Compound  Space group  Functional  Result
Ru1 V2  I4/mmm, no. 139  DFT-r2SCAN  formation energy per atom -0.38 eV atom⁻¹
Mg5Ga3  I4/mcm  DFT-r2SCAN  solar-weighted absorptance of a planar surface 21 %; plasmonic FOM (−Re ε/Im ε) at 633 nm 1.26; reflectivity at 633 nm 79 %; daylight transmittance at a film thickness of 10 nm 18 %; polarised reflectance contrast ΔR at 633 nm 2 points; plasma frequency anisotropy ω_p,mid/ω_p,max along the principal axes 0.99